compound & system & functional & remark & result \\
\hline
decomposition of surface-bound MoHO$_2$Cl to surface-bound MoO$_2$Cl and hydrogen adatom on Mo(110) & - & harmonic transition-state theory on RPBE//rev-vdW-DF2 & the barrier may be too low, as DFT didn't follow the whole path & log10 k$_{fwd}$ (s⁻¹) at 200 °C 5.1; log10 k$_{fwd}$ (s⁻¹) at 300 °C 6.5; log10 k$_{fwd}$ (s⁻¹) at 400 °C 7.4; log10 of the reverse rate constant in s⁻¹ at 300 °C, per site at unit coverages 6.3 \\
scission of surface-bound Ir(CH$_2$CCH$_2$)(CO)$_3$ into surface-bound Ir(CO)$_3$ and CH$_2$CCH$_2$ on Ir(211) & - & harmonic transition-state theory on r2SCAN+rVV10//rev-vdW-DF2 & the same calculation in rev-vdW-DF2 missed its lab check on barriers & log10 k$_{fwd}$ (s⁻¹) at 200 °C 8.8; log10 k$_{fwd}$ (s⁻¹) at 300 °C 9.5; log10 k$_{fwd}$ (s⁻¹) at 400 °C 10.0; log10 of the reverse rate constant in s⁻¹ at 300 °C, per site at unit coverages -2.1 \\
the reaction Ru(cymene)(chd)* → Ru(chd)* + cymene* on Ru(0001) & chd: 1,3-cyclohexadiene, cymene: p-cymene & harmonic transition-state theory on RPBE//rev-vdW-DF2 & the path may rise further; only an estimate, as no saddle converged; the reactant is unbound in this method, so this means little & log10 k$_{fwd}$ (s⁻¹) at 200 °C 2.3; log10 k$_{fwd}$ (s⁻¹) at 300 °C 4.2; log10 k$_{fwd}$ (s⁻¹) at 400 °C 5.4 \\
I atom transfer from adsorbed TiI$_2$ to the Si-terminated C54-TiSi$_2$(111) surface, leaving TiI* & - & harmonic transition-state theory on RPBE//rev-vdW-DF2 & - & log10 k$_{fwd}$ (s⁻¹) at 200 °C 10.3; log10 k$_{fwd}$ (s⁻¹) at 300 °C 10.7; log10 k$_{fwd}$ (s⁻¹) at 400 °C 10.9; log10 of the reverse rate constant in s⁻¹ at 300 °C, per site at unit coverages 10.8 \\
the reaction SiBr3I* → SiBr2I* + Br* on Si-terminated NbSi2(10-12) & - & harmonic transition-state theory on r2SCAN+rVV10//rev-vdW-DF2 & the same calculation in rev-vdW-DF2 missed its lab check on barriers; only an estimate, as no saddle converged & log10 k$_{fwd}$ (s⁻¹) at 200 °C 8.0; log10 k$_{fwd}$ (s⁻¹) at 300 °C 8.8; log10 k$_{fwd}$ (s⁻¹) at 400 °C 9.4; log10 of the reverse rate constant in s⁻¹ at 300 °C, per site at unit coverages -5.0; log10 of the reactive uptake coefficient per gas-surface collision at T = 300 °C -3.0 \\
reaction CH$_3$CH(CH$_3$)NCH* + O* → CH$_3$CH(CH$_3$)NC* + OH* on the Ni(111) surface & - & harmonic transition-state theory on optB88-vdW//rev-vdW-DF2 & the same calculation in rev-vdW-DF2 missed its lab check on barriers & log10 of the site-normalized forward rate constant in s⁻¹ at unit coverages, 200 °C 1.1; log10 of the site-normalized forward rate constant in s⁻¹ at unit coverages, 300 °C 3.4; log10 of the site-normalized forward rate constant in s⁻¹ at unit coverages, 400 °C 4.9; log10 of the reverse rate constant in s⁻¹ at 300 °C, per site at unit coverages 1.8 \\
decomposition of surface-bound CF$_2$O to surface-bound CFO and fluorine adatom on Rh(211) & - & harmonic transition-state theory on optB88-vdW//rev-vdW-DF2 & the same calculation in rev-vdW-DF2 missed its lab check on barriers & log10 k$_{fwd}$ (s⁻¹) at 200 °C 11.0; log10 k$_{fwd}$ (s⁻¹) at 300 °C 11.4; log10 k$_{fwd}$ (s⁻¹) at 400 °C 11.7; log10 of the reverse rate constant in s⁻¹ at 300 °C, per site at unit coverages 1.2; log10 of the reactive uptake coefficient per gas-surface collision at T = 300 °C 0.0 \\
the reaction Ti(N(CH3)2)2(NH3)Cl* → Ti(N(CH3)2)2Cl* + NH3* on N/Ti-terminated TiN(100) & - & harmonic transition-state theory on r2SCAN+rVV10//rev-vdW-DF2 & the same calculation in rev-vdW-DF2 missed its lab check on barriers; no saddle was found on the path & log10 k$_{fwd}$ (s⁻¹) at 200 °C 8.0; log10 k$_{fwd}$ (s⁻¹) at 300 °C 9.0; log10 k$_{fwd}$ (s⁻¹) at 400 °C 9.6; log10 of the reverse rate constant in s⁻¹ at 300 °C, per site at unit coverages 9.7 \\
the reaction TiCpCl2* → TiCl2* + (Cp)* on Al-terminated γ-TiAl(110) & - & harmonic transition-state theory on RPBE//rev-vdW-DF2 & may include the slab's own magnetism & log10 k$_{fwd}$ (s⁻¹) at 200 °C -0.7; log10 k$_{fwd}$ (s⁻¹) at 300 °C 1.8; log10 k$_{fwd}$ (s⁻¹) at 400 °C 3.6; log10 of the reverse rate constant in s⁻¹ at 300 °C, per site at unit coverages 6.2 \\
decomposition of adsorbed CCN to adsorbed CN and adsorbed atomic carbon on Al/Ni-terminated NiAl(110) & - & harmonic transition-state theory on RPBE//rev-vdW-DF2 & - & log10 k$_{fwd}$ (s⁻¹) at 200 °C -2.3; log10 k$_{fwd}$ (s⁻¹) at 300 °C 0.4; log10 k$_{fwd}$ (s⁻¹) at 400 °C 2.3; log10 of the reverse rate constant in s⁻¹ at 300 °C, per site at unit coverages 3.9 \\
MoF* + H* → Mo* + HF* step on the Si-terminated (112) facet of tetragonal MoSi$_2$ & - & harmonic transition-state theory on optB88-vdW//rev-vdW-DF2 & the same calculation in rev-vdW-DF2 missed its lab check on barriers; the saddle is only one stage's, and another may be higher; DFT didn't follow the whole path & log10 of the site-normalized forward rate constant in s⁻¹ at unit coverages, 200 °C -9.5; log10 of the site-normalized forward rate constant in s⁻¹ at unit coverages, 300 °C -5.5; log10 of the site-normalized forward rate constant in s⁻¹ at unit coverages, 400 °C -2.7; log10 of the reverse rate constant in s⁻¹ at 300 °C, per site at unit coverages 12.4 \\
the reaction MoO(NH2)(OH)* → MoO(H2O)(NH)* on Mo/N-terminated β-Mo2N(001) & - & harmonic transition-state theory on optB88-vdW//rev-vdW-DF2 & the same calculation in rev-vdW-DF2 missed its lab check on barriers & log10 k$_{fwd}$ (s⁻¹) at 200 °C 0.7; log10 k$_{fwd}$ (s⁻¹) at 300 °C 3.0; log10 k$_{fwd}$ (s⁻¹) at 400 °C 4.6; 300 °C reverse rate constant, log10(k/s⁻¹) 8.5 \\
the reaction Al(Me-amd)(CH3)2* → Al(CH3)2* + Me-amd* on Al/Sc-terminated Al3Sc(111) & Me-amd: N,N'-dimethylacetamidinate & harmonic transition-state theory on optB88-vdW//rev-vdW-DF2 & the same calculation in rev-vdW-DF2 missed its lab check on barriers & log10 k$_{fwd}$ (s⁻¹) at 200 °C 7.8; log10 k$_{fwd}$ (s⁻¹) at 300 °C 8.6; log10 k$_{fwd}$ (s⁻¹) at 400 °C 9.2; log10 of the reverse rate constant in s⁻¹ at 300 °C, per site at unit coverages 5.7; log10 of the reactive uptake coefficient per gas-surface collision at T = 300 °C -0.7 \\
Al(N(CH$_3$)$_2$)F* → Al(N(CH$_3$)$_2$)* + F* on the Al/Rh-terminated RhAl(110) surface & - & harmonic transition-state theory on RPBE//rev-vdW-DF2 & - & log10 k$_{fwd}$ (s⁻¹) at 200 °C 5.1; log10 k$_{fwd}$ (s⁻¹) at 300 °C 6.7; log10 k$_{fwd}$ (s⁻¹) at 400 °C 7.7; log10 of the reverse rate constant in s⁻¹ at 300 °C, per site at unit coverages 10.8 \\
step in which adsorbed AlI$_2$ and adsorbed CoCl$_2$ react to give adsorbed AlClI$_2$ and adsorbed CoCl on Al/Co-terminated CoAl(110) & - & harmonic transition-state theory on optB88-vdW//rev-vdW-DF2 & the same calculation in rev-vdW-DF2 missed its lab check on barriers; a bond is so stretched that an adsorbate may be little more than its pieces; close to its periodic image, so may depend on the cell's size; only an estimate, as no saddle converged; further bonds break past the saddle & log10 of the site-normalized forward rate constant in s⁻¹ at unit coverages, 200 °C 13.0; log10 of the site-normalized forward rate constant in s⁻¹ at unit coverages, 300 °C 13.1; log10 of the site-normalized forward rate constant in s⁻¹ at unit coverages, 400 °C 13.1 \\